Calculated properties

At the GGA-PBEsol level, Rh4Co5Ni (P-6m2) (+3% uniaxial strain along [11-20]) shows a calculated Eg of 0.00 eV.
At the GGA-PBEsol level, LaY2ScP4 (P2/m) shows a calculated Eg of 0.00 eV.